Relaxed structures from a DFT study of a Si vacancy near the interface of ZrO2/SiO2 on Si(001)

They can include metastable forms and reference structures, such as a clean host or a free molecule. Learned potentials proposed many of the starting structures, and made any amorphous part.

A periodic cell (H4O130Si121Zr33, charge -4), relaxed in r2SCAN:
288
Lattice="10.8885 0 0 0 10.8885 0 1.0815 -0.3679 38.1182" pbc="T T T"
O 3.065 8.201 -0.001
O 2.891 2.677 0.184
O 8.353 8.054 0.243
Si 4.065 3.809 0.335
Si 9.485 9.224 0.318
Si 2.029 7.005 0.417
Si 1.624 1.687 0.465
Si 4.138 9.335 0.502
Si 7.532 1.745 0.615
Si 7.22 6.929 0.553
Si 9.205 3.517 0.678
Si 0.269 8.096 1.596
Si 2.849 -0.001 1.68
Si 5.698 2.722 1.704
Si 3.047 5.41 1.765
Si 5.663 8.137 1.825
Si 8.5 10.853 1.77
Si 0.131 2.699 1.917
Si 8.32 5.325 1.855
Si 4.303 1.32 3.043
Si 1.594 4.095 3.135
Si 9.812 6.732 3.055
Si 1.556 9.468 3.068
Si 7.067 9.513 3.125
Si 6.95 4.029 3.228
Si 4.36 6.738 3.197
Si 9.809 1.227 3.259
Si 2.961 2.675 4.445
Si 8.435 8.094 4.439
Si 5.657 -0.038 4.461
Si 8.373 2.629 4.514
Si 0.243 5.425 4.506
Si 2.935 8.122 4.461
Si 5.665 5.392 4.598
Si 0.278 10.766 4.563
Si 9.762 4.02 5.844
Si 4.316 9.468 5.844
Si 1.637 1.302 5.856
Si 7.017 1.276 5.878
Si 4.288 4.002 5.885
Si 1.601 6.768 5.871
Si 7.087 6.752 5.869
Si 9.766 9.416 5.876
Si 2.982 -0.049 7.235
Si 0.241 2.654 7.203
Si 5.676 2.654 7.226
Si 2.946 5.389 7.229
Si 8.418 5.369 7.241
Si 5.695 8.099 7.21
Si 8.386 10.767 7.221
Si 0.225 8.075 7.254
Si 9.739 1.284 8.55
Si 4.349 1.301 8.612
Si 1.585 4.035 8.583
Si 7.041 4 8.601
Si 4.349 6.722 8.591
Si 9.754 6.726 8.64
Si 7.056 9.4 8.626
Si 1.597 9.458 8.574
Si 5.74 -0.068 9.944
Si 11.08 -0.094 9.907
Si 3.002 2.723 9.934
Si 2.987 8.108 9.924
Si 8.377 2.6 9.953
Si 5.696 5.349 9.987
Si 11.113 5.362 9.977
Si 8.361 8.005 10.065
Si 1.631 1.276 11.147
Si 9.729 3.973 11.303
Si 1.616 6.757 11.281
Si 4.41 9.43 11.271
Si 9.709 9.474 11.347
Si 6.991 1.308 11.393
Si 4.396 3.991 11.4
Si 7.05 6.547 11.514
Si 3.059 0.029 12.488
Si 11.143 2.571 12.499
Si 3.026 5.474 12.647
Si 11.13 8.125 12.632
Si 5.695 8.063 12.725
Si 8.33 -0.09 12.778
Si 5.921 2.857 12.856
Si 8.354 5.003 12.951
Si 1.602 4.008 13.754
Si 1.623 9.634 13.783
Si 4.403 1.344 13.938
Si 9.76 6.727 13.922
Si 9.727 1.387 13.995
Si 4.209 6.917 14.147
Si 6.986 9.393 14.225
Si 8.745 3.339 14.986
Si 2.72 2.496 15.105
Si 11.082 5.24 15.107
Si 0.536 0.248 15.212
Si 3.228 8.807 15.257
Si 5.087 10.387 15.27
Si 5.751 5.524 15.391
Si 8.203 7.674 15.437
O 1.625 1.389 15.634
O 7.109 6.482 15.628
O 9.978 4.151 15.733
H 1.013 5.85 16.18
O 7.873 2.742 16.26
O 3.119 3.299 16.473
O 11.184 10.309 16.616
H 5.387 -0.099 16.678
O 2.454 8.671 16.738
O 5.069 5.597 16.918
O 8.816 7.998 16.947
Si 1.249 9.389 17.578
Si 7.753 2.842 17.885
Si 2.57 3.358 17.995
O 1.029 3.919 18.049
O 10.054 5.9 17.959
O 6.359 3.623 18.141
Si 9.745 7.474 18.175
O 11.152 8.27 18.211
Si 5.207 4.754 18.266
O 9.171 3.469 18.419
O 2.655 1.879 18.615
Si 10.467 4.461 18.598
O 7.485 1.452 18.68
O 3.722 4.255 18.733
O 1.93 10.251 18.766
O 5.814 5.683 19.45
Si 2.081 0.75 19.613
O 8.962 7.678 19.611
O 6.661 10.094 19.856
O 0.591 1.263 20.017
Si 7.526 0.587 20.062
O 10.687 4.707 20.175
O 9.117 0.293 20.285
O 2.966 0.583 20.932
Si 6.377 5.227 20.902
Si 10.311 1.024 21.077
O 7.843 4.608 21.106
Si 9.239 8.001 21.186
Zr 6.017 8.827 21.236
O 10.492 8.904 21.414
O 7.08 1.259 21.463
O 5.34 4.147 21.552
O 6.378 6.692 21.623
O 3.348 5.737 21.826
O 9.974 2.423 21.879
Zr 9.763 4.476 21.854
O 4.167 8.239 21.977
O 7.91 8.644 21.976
O 9.364 6.637 22.115
O 2.848 3.178 22.192
O 1.574 7.631 22.218
Si 3.951 4.323 22.329
O 10.748 0.203 22.413
Si 3.052 7.17 22.472
O 5.477 10.254 22.516
Zr 3.163 1.122 22.913
Zr 0.683 9.216 23.11
O 11.307 4.819 23.182
O 2.539 9.948 23.321
Zr 6.651 0.902 23.418
O 5.049 2.002 23.412
Zr 7.612 6.675 23.387
O 1.42 1.802 23.683
O 6.479 5.064 23.947
Zr 10.357 1.523 24.045
O 8.377 2.074 23.984
O 3.955 4.484 24.008
O 8.861 4.919 24
O 3.364 7.192 24.135
Zr 4.458 9.233 24.119
O 5.912 7.655 24.15
Zr 1.874 3.72 24.264
O 11.473 7.858 24.713
Zr 10.474 6.025 24.777
O 8.746 7.525 24.841
O 6.217 10.217 24.866
O 10.633 10.602 24.86
O 3.709 0.419 25.01
Zr 7.498 3.65 25.123
Zr 5.049 5.994 25.11
O 10.923 3.109 25.36
O 6.55 1.744 25.53
Zr 4.443 2.393 25.482
O 1.398 5.517 25.556
O 2.617 3.055 26.1
O 5.616 4.129 26.14
Zr 2.137 7.373 26.095
O 3.717 8.848 26.051
O 6.694 6.385 26.466
O 8.53 9.85 26.58
Zr 6.694 -0.1 26.743
O 3.764 6.116 26.663
O 9.792 6.073 26.683
Zr 8.284 7.694 26.829
Zr 10.473 10.402 26.895
Zr 3.061 10.596 26.908
O 1.421 0.817 27
O 7.997 3.807 27.036
O 1.296 9.172 26.973
O 9.879 1.472 27.158
Zr 0.894 2.772 27.247
O 4.719 0.922 27.404
O 6.428 8.944 27.666
Zr 6.483 4.976 28.011
O 9.992 8.101 28.046
O 1.827 6.894 28.175
O 7.232 1.19 28.279
O 10.351 3.979 28.345
Zr 8.852 2.523 28.511
O 2.171 3.87 28.493
Zr 3.354 5.533 28.635
O 4.848 3.79 28.67
O 8.051 6.255 28.669
Zr 9.98 5.955 28.793
O 2.841 9.711 28.939
O 5.203 6.488 28.999
O 10.628 10.398 29.049
Zr 0.877 8.596 29.086
Zr 5.539 1.911 29.261
O 0.86 1.947 29.548
O 7.263 3.51 29.546
Zr 5.761 8.434 29.498
O 5.372 10.578 29.851
O 3.663 1.55 30.001
O 11 7.075 30.253
O 9.206 1.884 30.444
Zr 2.332 3.041 30.352
O 7.375 8.3 30.533
O 2.857 5.21 30.555
Zr 10.875 0.551 30.747
Zr 3.529 10.398 30.651
O 9.529 4.657 30.978
O 1.05 9.437 31.035
O 4.412 8.542 31.087
O 5.834 2.507 31.414
Zr 7.895 3.271 31.534
O 1.942 0.939 31.811
O 1.059 3.736 31.883
Si 7.696 8.476 32.1
O 3.534 3.451 32.233
Si 10.572 4.543 32.185
O 7.064 4.971 32.275
Zr 11.167 7.961 32.288
O 9.166 7.945 32.382
O 9.87 0.089 32.467
O 2.406 7.277 32.462
O 7.424 10.014 32.515
Zr 2.52 5.238 32.641
Si 4.839 2.642 32.691
O 7.836 1.765 32.848
O 11.216 5.894 32.79
O 6.527 7.634 32.944
O 3.184 9.897 32.927
Si 8.403 0.287 33.114
O 4.246 1.184 33.117
Zr 4.075 8.03 33.147
Si 2.738 0.539 33.184
O 4.745 5.995 33.179
O 9.823 3.638 33.343
Si 6.39 5.988 33.292
O 5.442 3.339 34.053
O 11.186 8.742 34.145
O 1.917 0.83 34.517
O 2.427 5.235 34.622
O 8.282 0.093 34.743
O 7.204 5.872 34.711
Si 10.015 3.47 34.981
O 3.419 7.65 35.035
O 11.535 2.917 35.355
O 8.826 2.523 35.507
O 9.258 7.482 35.469
O 3.505 2.555 35.567
Si 5.133 2.808 35.577
O 9.644 4.932 35.56
Si 2.451 6.481 35.647
Si 10.758 8.151 35.574
O 6.228 1.586 35.722
Si 1.976 1.968 35.675
Si 8.485 6.077 35.701
Si 7.84 1.256 35.772
O 11.829 7 35.948
O 5.46 3.786 36.849
O 10.806 9.212 36.84
O 1.901 1.238 37.126
O 2.877 5.887 37.107
O 7.845 6.005 37.196
O 8.172 0.761 37.268
H 5.88 9.543 37.416
H 10.775 3.581 37.472

A periodic cell (H4O130Si121Zr33, charge -3, net moment 1 μB), relaxed in r2SCAN:
288
Lattice="10.8885 0 0 0 10.8885 0 1.0815 -0.3679 38.1182" pbc="T T T"
O 3.071 8.19 -0.001
O 2.895 2.663 0.167
O 8.362 8.036 0.233
Si 4.066 3.796 0.339
Si 9.488 9.21 0.331
Si 2.035 6.998 0.428
Si 1.628 1.675 0.464
Si 4.143 9.323 0.512
Si 7.535 1.737 0.626
Si 7.226 6.916 0.559
Si 9.205 3.503 0.688
Si 0.273 8.084 1.605
Si 2.849 -0.011 1.682
Si 5.7 2.713 1.711
Si 3.05 5.396 1.769
Si 5.669 8.122 1.829
Si 8.502 10.84 1.773
Si 0.137 2.683 1.916
Si 8.322 5.314 1.862
Si 4.304 1.308 3.047
Si 1.597 4.08 3.136
Si 9.816 6.718 3.062
Si 1.561 9.457 3.074
Si 7.073 9.497 3.13
Si 6.951 4.019 3.234
Si 4.366 6.723 3.201
Si 9.814 1.212 3.26
Si 2.961 2.663 4.443
Si 8.44 8.081 4.438
Si 8.376 2.613 4.503
Si 0.247 5.409 4.505
Si 2.938 8.107 4.454
Si 5.662 10.836 4.457
Si 5.666 5.382 4.6
Si 0.283 10.752 4.561
Si 9.762 4.004 5.838
Si 4.319 9.452 5.838
Si 1.638 1.29 5.854
Si 7.024 1.26 5.873
Si 4.287 3.99 5.884
Si 7.091 6.742 5.87
Si 1.606 6.755 5.866
Si 9.771 9.404 5.874
Si 2.984 -0.066 7.221
Si 0.241 2.641 7.195
Si 5.681 2.637 7.214
Si 2.949 5.377 7.223
Si 8.422 5.355 7.231
Si 0.232 8.061 7.243
Si 5.698 8.087 7.207
Si 8.39 10.755 7.216
Si 9.746 1.269 8.546
Si 4.354 1.281 8.597
Si 1.587 4.017 8.576
Si 7.048 3.982 8.586
Si 4.357 6.704 8.588
Si 9.764 6.709 8.629
Si 1.606 9.439 8.562
Si 7.061 9.385 8.627
Si 5.742 -0.077 9.94
Si 8.379 2.591 9.946
Si 3.004 2.7 9.914
Si 2.993 8.091 9.914
Si 11.088 10.776 9.893
Si 5.704 5.322 9.979
Si 11.115 5.346 9.972
Si 8.376 7.985 10.06
Si 1.632 1.261 11.134
Si 9.726 3.962 11.303
Si 1.62 6.744 11.274
Si 4.407 9.423 11.263
Si 9.721 9.46 11.337
Si 6.996 1.3 11.386
Si 4.408 3.951 11.383
Si 7.06 6.522 11.505
Si 3.047 0.009 12.484
Si 11.147 2.554 12.49
Si 3.031 5.434 12.621
Si 11.143 8.117 12.628
Si 5.72 8.058 12.706
Si 8.343 -0.093 12.763
Si 5.895 2.797 12.857
Si 8.407 5.04 12.973
Si 1.607 3.987 13.748
Si 1.632 9.613 13.792
Si 4.384 1.307 13.94
Si 9.739 1.371 13.992
Si 9.796 6.742 13.957
Si 4.201 6.907 14.098
Si 7.005 9.395 14.21
Si 8.769 3.33 14.96
Si 2.716 2.477 15.107
Si 11.106 5.225 15.116
Si 0.543 0.232 15.222
Si 3.241 8.787 15.27
Si 5.103 10.366 15.275
Si 5.731 5.699 15.434
Si 8.238 7.72 15.45
O 1.624 1.377 15.658
O 9.996 4.135 15.728
O 7.115 6.546 15.699
O 7.851 2.791 16.233
H 1.043 5.819 16.195
O 3.121 3.3 16.467
O 11.192 10.29 16.626
H 5.396 -0.126 16.686
O 2.472 8.662 16.753
O 5.042 5.606 16.924
O 8.844 8.043 16.96
Si 1.263 9.381 17.588
Si 7.748 2.857 17.862
Si 2.565 3.363 17.986
O 1.023 3.918 18.049
O 10.052 5.914 17.954
O 6.342 3.622 18.122
Si 9.759 7.49 18.186
O 11.177 8.265 18.24
Si 5.197 4.752 18.273
O 9.16 3.488 18.402
O 2.669 1.887 18.614
Si 10.461 4.472 18.587
O 7.497 1.471 18.676
O 3.71 4.265 18.731
O 1.943 10.254 18.77
O 5.816 5.684 19.445
Si 2.076 0.76 19.598
O 8.971 7.696 19.619
O 6.663 10.123 19.869
O 0.588 1.285 19.989
Si 7.523 0.62 20.07
O 10.674 4.714 20.167
O 9.112 0.325 20.324
O 2.955 0.593 20.93
Si 6.373 5.237 20.902
Si 10.331 1.053 21.077
O 7.837 4.611 21.105
Si 9.227 8.019 21.197
Zr 6.012 8.849 21.238
O 10.464 8.938 21.45
O 7.057 1.296 21.466
O 5.331 4.158 21.549
O 6.377 6.703 21.618
Zr 9.752 4.498 21.847
O 3.33 5.751 21.811
O 9.996 2.446 21.891
O 4.169 8.25 21.97
O 7.895 8.656 21.986
O 9.355 6.65 22.115
O 2.849 3.182 22.214
O 1.572 7.655 22.212
Si 3.942 4.344 22.323
O 10.835 0.248 22.4
Si 3.048 7.187 22.465
O 5.456 10.284 22.52
Zr 3.161 1.104 22.881
Zr 0.682 9.231 23.12
O 11.308 4.836 23.186
O 2.548 9.964 23.314
Zr 6.646 0.919 23.424
Zr 7.604 6.686 23.392
O 5.018 2.011 23.455
O 1.482 1.818 23.739
O 6.477 5.066 23.94
Zr 10.382 1.54 24.043
O 8.392 2.067 23.987
O 3.927 4.515 23.997
O 8.862 4.927 23.996
O 3.364 7.206 24.127
Zr 4.463 9.242 24.129
O 5.911 7.665 24.155
Zr 1.854 3.785 24.256
O 11.473 7.868 24.718
Zr 10.453 6.048 24.795
O 8.744 7.528 24.848
O 10.632 10.614 24.842
O 6.232 10.23 24.863
O 3.714 0.412 25.018
Zr 7.51 3.658 25.126
Zr 5.049 5.997 25.111
O 10.938 3.126 25.346
O 6.564 1.752 25.527
O 1.394 5.524 25.549
Zr 4.474 2.354 25.553
O 2.633 3.069 26.067
O 5.611 4.11 26.118
Zr 2.142 7.377 26.1
O 3.722 8.848 26.056
O 6.701 6.367 26.457
O 8.547 9.848 26.582
O 3.764 6.111 26.652
O 9.792 6.07 26.691
Zr 6.718 -0.117 26.757
Zr 8.288 7.686 26.847
Zr 10.485 10.418 26.895
Zr 3.057 10.58 26.932
O 1.437 0.824 26.979
O 8.004 3.808 27.032
O 1.295 9.175 26.971
O 9.895 1.485 27.14
Zr 0.91 2.779 27.249
O 4.719 0.941 27.382
O 6.441 8.934 27.658
Zr 6.493 4.972 28.019
O 9.988 8.081 28.066
O 1.847 6.905 28.172
O 7.242 1.194 28.267
O 10.364 3.981 28.336
Zr 8.87 2.523 28.519
O 2.197 3.858 28.476
Zr 3.36 5.533 28.64
O 4.867 3.781 28.659
O 8.045 6.257 28.673
Zr 9.976 5.948 28.826
O 2.836 9.725 28.942
O 5.212 6.481 28.989
O 10.632 10.401 29.034
Zr 0.871 8.591 29.095
Zr 5.563 1.917 29.286
O 0.87 1.944 29.528
O 7.282 3.51 29.546
Zr 5.77 8.427 29.508
O 5.385 10.578 29.827
O 3.68 1.553 29.995
O 11.018 7.061 30.252
O 9.221 1.886 30.439
Zr 2.336 3.037 30.353
O 2.86 5.199 30.544
O 7.383 8.294 30.533
Zr 10.885 0.547 30.749
Zr 3.548 10.402 30.655
O 9.546 4.669 30.958
O 1.035 9.436 31.032
O 4.423 8.546 31.075
O 5.846 2.512 31.41
Zr 7.911 3.275 31.552
O 1.949 0.94 31.795
O 1.065 3.733 31.877
Si 7.705 8.47 32.104
O 3.543 3.449 32.223
Si 10.581 4.546 32.178
O 7.071 4.973 32.269
Zr 11.176 7.961 32.312
O 9.175 7.935 32.375
O 9.878 0.09 32.46
O 2.419 7.274 32.456
O 7.436 10.01 32.509
Si 4.847 2.639 32.692
Zr 2.532 5.234 32.652
O 7.84 1.757 32.836
O 11.228 5.892 32.789
O 6.531 7.632 32.942
O 3.181 9.894 32.906
Si 8.411 0.282 33.117
O 4.253 1.173 33.087
Si 2.741 0.538 33.176
O 4.75 5.993 33.173
Zr 4.079 8.027 33.163
O 9.813 3.64 33.322
Si 6.396 5.985 33.296
O 5.447 3.332 34.05
O 11.186 8.744 34.152
O 1.92 0.826 34.505
O 2.439 5.233 34.621
O 8.288 0.089 34.741
O 7.207 5.867 34.71
Si 10.014 3.464 34.97
O 3.42 7.645 35.03
O 11.537 2.911 35.331
O 3.507 2.548 35.547
O 8.824 2.517 35.485
O 9.648 4.929 35.54
O 9.258 7.478 35.463
Si 5.136 2.8 35.58
Si 10.755 8.147 35.586
O 6.23 1.576 35.71
Si 1.978 1.963 35.671
Si 8.488 6.071 35.706
Si 2.452 6.475 35.658
Si 7.843 1.25 35.777
O 11.829 6.99 35.933
O 5.464 3.776 36.849
O 10.814 9.202 36.849
O 1.903 1.233 37.117
O 2.877 5.885 37.111
O 7.854 5.991 37.198
O 8.177 0.763 37.27
H 5.887 9.533 37.426
H 10.765 3.564 37.475

A periodic cell (H4O130Si121Zr33, charge -2), relaxed in r2SCAN:
288
Lattice="10.8885 0 0 0 10.8885 0 1.0815 -0.3679 38.1182" pbc="T T T"
O 2.846 2.683 0.128
O 8.309 8.065 0.194
Si 4.021 3.81 0.316
Si 9.444 9.228 0.309
Si 1.583 1.691 0.434
Si 1.983 7.002 0.415
Si 7.185 6.934 0.525
Si 4.085 9.335 0.46
Si 7.491 1.752 0.601
Si 9.161 3.527 0.64
Si 2.803 0.002 1.643
Si 0.221 8.097 1.582
Si 5.65 2.726 1.684
Si 8.283 5.337 1.822
Si 3.004 5.407 1.752
Si 5.615 8.141 1.782
Si 8.453 10.856 1.751
Si 0.087 2.707 1.877
Si 4.247 1.324 3.015
Si 9.759 6.739 3.036
Si 1.51 9.479 3.038
Si 1.538 4.098 3.109
Si 7.012 9.516 3.093
Si 9.765 1.238 3.225
Si 6.905 4.048 3.19
Si 4.323 6.742 3.166
Si 5.601 -0.033 4.428
Si 2.903 2.678 4.423
Si 2.89 8.127 4.424
Si 8.379 8.105 4.418
Si 8.323 2.643 4.474
Si 0.183 5.426 4.479
Si 0.229 10.777 4.536
Si 5.623 5.401 4.577
Si 1.578 1.309 5.838
Si 6.958 1.299 5.827
Si 9.697 4.025 5.818
Si 1.544 6.777 5.821
Si 9.71 9.435 5.846
Si 4.26 9.475 5.81
Si 4.231 4.014 5.851
Si 7.033 6.77 5.856
Si 2.924 -0.053 7.207
Si 5.611 2.655 7.194
Si 11.066 2.666 7.18
Si 2.883 5.404 7.181
Si 8.354 5.371 7.222
Si 5.633 8.123 7.193
Si 11.067 8.083 7.208
Si 8.328 10.813 7.171
Si 9.674 1.303 8.53
Si 1.536 4.044 8.538
Si 1.544 9.45 8.548
Si 4.29 1.295 8.582
Si 6.952 4.011 8.573
Si 4.266 6.736 8.551
Si 9.724 6.724 8.586
Si 6.997 9.47 8.573
Si 5.678 -0.039 9.949
Si 8.303 2.634 9.927
Si 2.929 2.711 9.882
Si 5.575 5.356 9.947
Si 11.082 5.367 9.945
Si 2.927 8.109 9.923
Si 8.32 8.056 9.931
Si 11.017 10.79 9.861
Si 1.548 1.277 11.104
Si 9.642 4.04 11.248
Si 1.574 6.748 11.298
Si 6.987 6.658 11.304
Si 4.34 9.446 11.281
Si 9.674 9.438 11.28
Si 6.935 1.349 11.394
Si 4.275 3.971 11.379
Si 11.032 2.566 12.427
Si 2.961 0.03 12.472
Si 11.09 8.125 12.624
Si 8.232 5.25 12.717
Si 2.91 5.402 12.712
Si 5.669 8.036 12.691
Si 8.278 10.742 12.678
Si 5.782 2.858 12.844
Si 1.34 3.991 13.798
Si 1.637 9.556 13.793
Si 9.638 1.314 13.888
Si 4.263 1.352 13.929
Si 9.65 6.783 13.877
Si 4.399 6.645 14.149
Si 6.957 9.418 14.179
O 8.507 2.409 14.375
Si 10.47 4.969 15.046
Si 2.551 2.507 15.1
Si 0.482 0.19 15.21
Si 8.23 3.847 15.152
Si 3.302 8.638 15.234
Si 5.034 10.372 15.217
Si 6.244 5.387 15.39
Si 8.236 7.815 15.474
O 1.517 1.37 15.693
O 7.089 6.726 15.877
H 11.186 5.38 16.273
O 2.997 3.36 16.438
H 5.321 -0.146 16.64
O 11.185 10.222 16.62
O 8.022 3.097 16.662
O 2.494 8.601 16.723
O 5.42 5.046 16.794
O 8.935 8.113 16.974
Si 1.301 9.34 17.545
Si 2.602 3.423 17.99
O 9.987 5.951 18.149
Si 7.918 2.927 18.229
O 1.101 4.038 18.222
Si 9.782 7.559 18.234
Si 5.349 4.644 18.322
O 11.242 8.254 18.3
O 2.695 1.929 18.595
O 6.488 3.548 18.719
O 3.812 4.259 18.708
O 2.001 10.258 18.701
O 7.742 1.427 18.827
O 9.334 3.517 18.844
Si 10.576 4.594 18.812
O 5.814 5.801 19.392
Si 2.08 0.766 19.5
O 9.001 7.846 19.679
O 0.577 1.267 19.898
O 6.696 10.159 19.971
Si 7.596 0.619 20.211
O 10.87 4.941 20.367
O 9.144 0.271 20.61
Si 6.365 5.304 20.842
O 2.951 0.602 20.863
Si 10.441 1.071 21.101
O 7.837 4.706 21.137
Si 9.209 8.083 21.266
Zr 5.996 8.872 21.276
O 5.32 4.225 21.502
O 7.044 1.345 21.558
O 6.347 6.743 21.618
O 10.39 9.037 21.647
O 3.28 5.81 21.749
O 10.087 2.471 21.918
Zr 9.735 4.535 21.857
O 4.161 8.293 22.007
O 7.852 8.669 22.067
O 2.865 3.202 22.185
Si 3.919 4.41 22.247
O 9.356 6.692 22.152
O 1.563 7.722 22.244
O 11.157 0.36 22.384
Si 3.034 7.226 22.469
O 5.399 10.352 22.571
Zr 3.15 1.076 22.762
O 11.314 4.871 23.223
Zr 0.71 9.281 23.191
Zr 7.592 6.687 23.383
O 2.608 10.013 23.358
Zr 6.612 0.944 23.483
O 4.9 1.996 23.61
O 1.649 1.874 23.836
O 3.89 4.611 23.913
O 6.487 5.055 23.937
Zr 10.466 1.6 24.012
O 8.44 2.059 24.019
O 8.879 4.928 23.999
O 3.355 7.227 24.136
Zr 1.876 3.889 24.226
O 5.907 7.661 24.178
Zr 4.479 9.254 24.183
O 10.655 -0.223 24.815
Zr 10.442 6.085 24.808
O 11.482 7.894 24.777
O 8.736 7.512 24.867
O 6.288 10.225 24.887
Zr 7.547 3.667 25.129
Zr 5.048 5.978 25.095
O 3.76 0.356 25.172
O 10.999 3.134 25.333
O 6.61 1.739 25.57
O 1.394 5.523 25.565
Zr 4.555 2.247 25.769
O 2.735 3.08 25.993
O 5.616 4.057 26.07
Zr 2.164 7.36 26.124
O 3.752 8.801 26.115
O 6.719 6.318 26.457
O 3.774 6.062 26.642
O 8.622 9.813 26.601
O 9.791 6.043 26.697
Zr 6.825 -0.167 26.789
Zr 8.312 7.637 26.871
Zr 10.544 10.452 26.89
O 1.502 0.828 26.984
O 8.024 3.786 27.042
O 1.32 9.173 26.999
Zr 3.076 10.51 27.011
O 9.95 1.5 27.134
Zr 0.961 2.778 27.229
O 4.758 0.946 27.445
O 6.485 8.906 27.666
Zr 6.521 4.946 28.023
O 10.002 8.006 28.119
O 1.893 6.899 28.188
O 7.296 1.17 28.278
O 10.417 3.968 28.321
O 2.265 3.8 28.446
Zr 8.923 2.517 28.54
O 4.916 3.727 28.622
Zr 3.382 5.506 28.641
O 8.049 6.223 28.687
Zr 9.986 5.917 28.872
O 5.227 6.447 28.99
O 2.848 9.697 29.003
O 10.641 10.384 29.012
Zr 0.866 8.562 29.124
Zr 5.624 1.899 29.336
O 0.879 1.921 29.518
Zr 5.788 8.39 29.522
O 7.317 3.483 29.556
O 5.433 10.557 29.835
O 3.721 1.538 30.006
O 11.06 7.009 30.269
Zr 2.346 2.998 30.353
O 9.247 1.876 30.451
O 2.865 5.151 30.527
O 7.4 8.249 30.533
Zr 3.609 10.396 30.687
Zr 10.896 0.519 30.756
O 9.565 4.671 30.919
O 0.978 9.414 31.045
O 4.457 8.526 31.081
O 5.857 2.514 31.416
Zr 7.932 3.266 31.576
O 1.959 0.917 31.776
O 1.062 3.707 31.864
Si 7.709 8.437 32.109
O 3.535 3.419 32.221
Si 10.586 4.532 32.154
O 7.073 4.969 32.242
Zr 11.175 7.935 32.335
O 2.424 7.251 32.441
O 9.175 7.892 32.378
O 9.879 0.084 32.46
O 7.446 9.982 32.489
Si 4.844 2.622 32.691
Zr 2.533 5.211 32.652
O 7.825 1.727 32.82
O 11.231 5.862 32.793
O 6.522 7.613 32.939
O 3.181 9.872 32.891
Si 8.407 0.258 33.111
O 4.259 1.142 33.056
Si 2.74 0.517 33.168
O 4.741 5.968 33.155
Zr 4.078 8.001 33.177
O 9.772 3.628 33.269
Si 6.388 5.964 33.281
O 5.441 3.324 34.037
O 11.18 8.747 34.147
O 1.907 0.808 34.482
O 2.427 5.219 34.61
O 8.262 0.07 34.73
O 7.194 5.842 34.689
Si 9.985 3.452 34.931
O 3.406 7.621 35.023
O 11.51 2.9 35.266
O 8.789 2.51 35.436
O 9.243 7.47 35.43
O 3.482 2.541 35.503
O 9.635 4.921 35.491
Si 1.951 1.96 35.638
Si 5.111 2.795 35.569
Si 10.735 8.146 35.578
O 6.199 1.565 35.69
Si 8.477 6.062 35.68
Si 2.428 6.457 35.655
Si 7.813 1.243 35.754
O 11.807 6.983 35.911
O 5.433 3.782 36.822
O 10.79 9.21 36.825
O 1.86 1.245 37.083
O 2.841 5.864 37.103
O 8.154 0.769 37.243
O 7.837 5.983 37.164
H 10.71 3.563 37.415
H 5.815 9.533 37.361
O 4.087 7.831 38.083
